formula	space group	functional	result
tetragonal Sc2ZrIr3	P4/mmm, #123	DFT (r2SCAN)	volume per atom 17 Å³/atom
tetragonal BaPt2Zn2	I4/mmm, #139	DFT (r2SCAN)	shortest Pt–Zn distance 2.58 Å; shortest Ba–Pt distance 3.37 Å
monoclinic Cs3AcF7	Cm, #8	DFT (r2SCAN)	mean net atomic charge of Cs from Bader analysis 0.92 e; mean net atomic charge of Ac from Bader analysis 2.45 e; mean net atomic charge of F from Bader analysis -0.75 e
monoclinic BiZnF5	P21/c, #14	DFT (r2SCAN)	energy above the hull (EAH) 63 meV atom⁻¹; cohesive energy (E_coh) 3.70 eV per atom; theoretical density 6.17 g/cm³; formation energy E_f calculated with spin–orbit coupling (SOC) -2.458 eV per atom
CeOsSi	P4/nmm	DFT (r2SCAN)	computed VBM–CBM gap 0.0 eV
monoclinic MnPaNpO6	C2/c, #15	r²SCAN+U shifted to the HSE06 gap	long-wavelength limit of the optical refractive index n∞ 2.07; clamped-ion dielectric permittivity ε(∞) 4.30; refractive index at a wavelength of 589 nm 2.14; long-wavelength birefringence 0.296; 589 nm birefringence 0.323; Vd 22
LaFeAl9	P63/mmc	DFT (r2SCAN)	stiffness matrix element C11 106 GPa; stiffness matrix element C12 82.0 GPa; stiffness matrix element C13 65.9 GPa; stiffness matrix element C33 186 GPa; stiffness matrix element C44 60.4 GPa
tetragonal SrZn2Ga6	P4/mmm, #123	DFT (r2SCAN)	wavelength of the dip in reflectivity 660 nm; dip reflectivity R_dip 74 %